Computed values

| formula | system | theory | remark | result |
|---|---|---|---|---|
| the aqueous oxidation of the Si-H bond of Si(SiH3)3-H (a cluster model of silicon) by H2O2 with F⁻ | 3 further explicit waters, etchant at 1 mol/L, its parts already together, multistep oxidation | ωB97M-V/C-PCM//B3LYP-D4 | this method missed its lab check | Gibbs energy of the reactant complex relative to the separated reactants (25 °C) 28.6 kJ/mol; Gibbs energy of the first transition state relative to the separated reactants (Si-F forms, 25 °C) 68.7 kJ/mol; Gibbs energy of the intermediate relative to the separated reactants (adduct, 25 °C) 50.3 kJ/mol; Gibbs energy of the second transition state relative to the separated reactants (H-O forms, Si-H breaks, O-O breaks and H transfer, 25 °C) 129.4 kJ/mol; Gibbs energy of the product complex relative to the separated reactants (25 °C) -374.0 kJ/mol |
| gas-phase ligand exchange between AlF3 and SiH2Cl2 to form AlClF2 and SiH2ClF | - | ωB97M-V//ωB97X-D3(BJ) | not checked against measurements | activation enthalpy at 298 K (from separated reactants, singlet path) -20.2 kJ/mol |
| free-standing TiO2 in the rutile structure (P42/mnm, (110) slab, thickness = 4 cation layers) | 4 adsorbed HF per face in a 2×1 cell (38 Å²) | r²SCAN+rVV10 | not checked against measurements | surface stress along the cell's 5.90 Å edge (positive if tensile) -0.16 N/m; surface stress perpendicular to the cell's 5.90 Å edge (positive if tensile) 1.13 N/m; magnitude of the shear surface stress along the cell's 5.90 Å edge 0.01 N/m |
| gaseous InBr3(thf) | name: tribromo(tetrahydrofuran)indium | binary-encounter-Bethe (BEB) theory on Hartree-Fock orbitals with an ωB97M-V threshold | not checked against measurements | total electron-impact ionization cross section at 12 eV 1.27 Å²; total electron-impact ionization cross section at 15 eV 4.69 Å²; total electron-impact ionization cross section at 20 eV 10.6 Å²; total electron-impact ionization cross section at 30 eV 18.4 Å²; total electron-impact ionization cross section at 50 eV 24.8 Å²; total electron-impact ionization cross section at 70 eV 26.0 Å² |
| hydroxylated monoclinic ZrO2(-111) with 4.5 bridging OH nm⁻² | reaction [C4H9O]* + Ru(tmm)(CO)3 → [C4H9O]Ru(tmm)(CO)2* + CO (Ru(tmm)(CO)3 = tricarbonyl(trimethylenemethane)ruthenium) at a full inhibitor layer of butanal (bound by butanal + H* → C4H9O*; 3.0 per nm²), 1.33 nm² supercell | rev-vdW-DF2//r²SCAN+rVV10 | not checked against measurements | reaction energy (from the separated reactants to the adsorbed products) 1.75 eV |
| Si3N4 | recoiling N atom, β-Si3N4 structure, off the threefold axes, bonded to 3 Si, 182-atom cell at 0 K, kicked about 3° off [11-20], 60° from pointing at a bonded neighbour, on a line that passes 1.4 Å from the N atom 2.5 Å ahead, one trajectory after a recoil of 24.8 eV | r²SCAN molecular dynamics | - | time of the highest potential energy 41.4 fs; distance of the struck atom from its site (at the highest potential energy) 4.02 Å; closest N-N approach in the cell 1.37 Å; closest N-Si approach in the cell 1.52 Å; closest Si-Si approach in the cell 2.69 Å |
| a single Co adatom on Ru(0001) with Co in a quarter of its top layer | - | GGA-PBEsol | the same calculation in r2SCAN+rVV10 missed its lab check on metal adatoms; the added element's arrangement is assumed | adsorption energy from the free atom (negative if bound) -4.845 eV |
| uncovered (110) face of tungsten | Cl atom (bonded to 3 W of the surface; one of 2 alike) of the adsorbed product of the step MoCl4* → MoCl3* + Cl* (earlier: MoCl5 dissociates at its bond to Cl), adsorbed at an areal density of 0.88/nm² | PBEsol ΔSCF on r²SCAN+rVV10 geometries | not checked against measurements; the product may have lower forms | core-level Cl 2p3/2 binding-energy shift (relative to Cl bonded to H in gaseous HCl, after adding the adsorbate-free surface's work function) -2.92 eV |
| gas-phase reaction RuO4 + Si(NH2)4 → RuO3(NHSi(NH2)3)(OH) | second reactant: a molecular model of an amino group; surface modeled: silicon nitride | ωB97M-V//ωB97X-D3(BJ) | spin-contaminated | Eckart tunneling factor at the highest transition state (100 °C) 4.4; Eckart tunneling factor at the highest transition state (200 °C) 2.4; Eckart tunneling factor at the highest transition state (300 °C) 1.8; Eckart tunneling factor at the highest transition state (400 °C) 1.5 |
| a-InGaZnO4 obtained at a quenching rate of 3 K ps⁻¹ | O atom (bonded to 1 In, 1 Ga and 1 Zn; 3.40 Å from the defect) at interstitial H (charge -1; as H on metal; nearest metals Zn at 1.7 Å, Ga at 1.8 Å, Ga at 3.0 Å, Zn at 3.3 Å and Ga at 3.3 Å) | r²SCAN | such values missed their lab check; a learned potential made the glass; usually not the lowest form at this charge; includes a lasting rearrangement of the glass | quadrupole coupling C_Q of ¹⁷O 5.49 MHz; field-gradient asymmetry η 0.55 |
| reaction producing Al(OH)2(ONH2)(H2O) plus Al(OH)2(NH2)(H2O) from Al(OH)2(NHAl(OH)2(H2O))(H2O) and NH2OH in aqueous medium | un-ionized molecules at 1 M in pure water, without explicit solvation | DLPNO-CCSD(T)/CBS//B3LYP-D4 plus ωB97M-V/SMD solvation | checked against only a few measurements | Gibbs energy of reaction at 25 °C -60.1 kJ/mol |
| C_i in a supercell of m-HfO2(001) between Ti3AlC(001) electrode slabs | interface 1, outermost electrode plane, sheet density 7.5×10¹³ cm⁻² | LAK | one site in one model; not checked against measurements | formation energy at the electrode's Fermi level (against graphite) -0.96 eV |
| aqueous Ga–As hydrolysis (cluster: Ga(OH)2(H2O)-AsH2, model for: GaAs, reagent: H2O, assisting species: NH3) | 3 extra explicit H2O, [etchant] = 1 M, hydrolysis pathway | LC-ωPBE-D3(BJ)/SMD//B3LYP-D4 | this method missed its lab check; the change with temperature is unreliable; the metal has fewer neighbors than in many solids, so may react far more easily than its film; the metal may hold too few waters; ωB97M-V's barriers on metals are below measured ones | log10 of the Eyring rate per bond in s⁻¹ (80 °C, 1 mol/L of etchant) 1.5 |
| gaseous ZrI2 | name: zirconium diiodide | r²SCAN-D4//ωB97X-D3(BJ) | not checked against measurements | adiabatic ionization energy 6.96 eV |
| ferroelectric orthorhombic HfO2 | C_Hf, each chemical potential set to the energy per atom of the pure element | HSE | a hybrid suits this metal reservoir poorly; not checked against measurements | formation energy with Fermi level at valence band top (charge -2) 17.72 eV; formation energy with Fermi level at valence band top (charge -3) 22.81 eV; formation energy with Fermi level at valence band top (charge -4) 27.96 eV |
| corundum (Al2O3) | Ge_Al, charge state +1, free-carrier scattering neglected, defect concentration 1 × 10²⁰ cm⁻³, directionally averaged | HSE06 (partly with r²SCAN force constants) + T-matrix and Boltzmann transport | the same calculation in r2SCAN missed its lab check on dopants that give free carriers; the defect's scattering is probably a little low | lattice thermal conductivity at 300 K (free paths limited by boundaries to 20 nm) 11.7 W/(m K); lattice thermal conductivity at 300 K (free paths limited by boundaries to 100 nm) 18.8 W/(m K); lattice thermal conductivity at 300 K (free paths limited by boundaries to 1000 nm) 27.5 W/(m K) |
| the reaction SiH4* + Br* → SiH3* + HBr* on Si-terminated tetragonal MoSi2(112) | - | harmonic transition-state theory on RPBE//rev-vdW-DF2 | - | log10 of the forward rate constant in s⁻¹ (200 °C, per site at unit coverages) -4.2; log10 of the forward rate constant in s⁻¹ (300 °C, per site at unit coverages) -1.5; log10 of the forward rate constant in s⁻¹ (400 °C, per site at unit coverages) 0.4; log10 of the backward rate constant in s⁻¹ (300 °C, per site at unit coverages) 5.0 |
| gas-phase dissociation Ni(EtCp)2⁻ (rearranged) → Ni(EtCp)⁻ + EtCp | - | ωB97M-V//ωB97X-D3(BJ) | not checked against measurements; a ground state's spin is unsure | dissociation energy at 0 K 3.49 eV |
| InGaZnO4 (R3m) with Ge on 25% of the In sites (3.1×10²¹ cm⁻³) | crystal with Ga and Zn in separate layers, periodic array of neutral dopants, at the undoped r2SCAN lattice, no spin-orbit coupling | LAK on r²SCAN geometries | not checked against measurements | Fermi level above the conduction band edge (undoped host with as many electrons in rigid bands) 1.952 eV; density of states at the Fermi level (undoped host with as many electrons in rigid bands) 3.4e+21 per eV per cm³ |
| (Al, Ti)-codoped Pbcn HfO2 with 6.25% Al and 3.12% Ti on the cation sublattice and 1.56% compensating vacancies on the O sublattice | no applied stress, one SQS realization with cell contents Hf29Al2TiO63 | r²SCAN+rVV10 | - | effective coordination number of Al 5.4; mean bond length of Al 1.908 Å; effective coordination number of Hf 5.7; mean bond length of Hf 2.075 Å; effective coordination number of Ti 5.6; mean bond length of Ti 1.957 Å |
| amorphous In-Ga-Zn oxide (In:Ga:Zn = 4:2:3) | O atom (bonded to 1 In, 1 Ga and 1 Zn; 1.60 Å from the defect) at interstitial H (charge +1; as a hydroxyl; nearest metals Ga at 2.5 Å, In at 2.5 Å, In at 2.6 Å, Ga at 2.7 Å and In at 2.8 Å) | r²SCAN | such values missed their lab check; a learned potential made the glass | quadrupole coupling C_Q of ¹⁷O -2.50 MHz; field-gradient asymmetry η 0.53 |
| a-In2O3 | In atom (bonded to 5 O; 2.59 Å from the defect) at an O vacancy holding two H (charge +2; as one H on metal and a hydroxyl; the missing O was bonded to 4 In; nearest metals In at 1.9 Å, In at 2.2 Å, In at 2.3 Å, In at 2.5 Å and In at 3.7 Å) | LAK on r²SCAN geometries | such values missed their lab check, which had only other elements; a learned potential made the glass; the sign means little, as η is near 1 | quadrupole coupling C_Q of ¹¹⁵In 259 MHz |
| ZrO2:Sr (Pca2₁, 3.12% cation-site substitution, 1.56% of O sites vacant for charge balance) | (001) film, -1% biaxial strain, one Zr31SrO63 SQS, lowest-barrier unconstrained switching path found, 32 f.u. | GGA-PBEsol | not checked against measurements | switching barrier 25.9 meV per formula unit |
| organosilicate glass (SiCOH) with two methyl groups to three Si (modelled as Si27C18O45H54) | reaction Si-CH3 + H2 → Si-H + CH4 of one molecule with one Si-CH3 bond, at one 1.83 Å bond picked as typical, with the attacked Si bonded to 3 O and 1 C, and the leaving C to 3 H and 1 Si at angles of 109°, 110° and 113° to the bond | PBE0-D3(BJ) on r²SCAN+rVV10 geometries | not checked against measurements; the glass is a bond-switching model | energy of the molecule beside the bond before it reacts (relative to the free gas and the empty glass) -0.13 eV |